First-principles data

trigonal Cu-In compound Cu₂In₃ (space group P3̄m1)
functional: r2SCAN
remark: −0.38 eV on another face
ΔE_ads(NH₃) at the r²SCAN level: -0.66 eV

monoclinic Co₂SiP (space group C2/m)
functional: r2SCAN
remark: −1.05 eV on another face
ΔE_ads(NH₃) at the r²SCAN level: -0.84 eV

orthorhombic Zr₂MoBCN (space group Cmcm), (010) facet, slab: large
functional: r2SCAN
ΔE_ads(NH₃) at the r²SCAN level: -0.64 eV

orthorhombic copper platinum oxide CuPt₂O₆ (space group Pnnm), (110) facet, slab: large
functional: r2SCAN
ΔE_ads(NH₃) at the r²SCAN level: -2.37 eV

Mg3N2 (space group Ia-3), (111) surface
functional: r2SCAN
ΔE_ads(NH₃) at the r²SCAN level: -0.94 eV